Computed values

[DFT (r2SCAN)] 4H-silicon carbide (No. 186), Si interstitial, polytype 4H, total charge Q = +2, local symmetry C_3v: mean distance from Si to 3 C neighbours (for the defect's Si) = 1.856 Å, net spin moment = 0 μB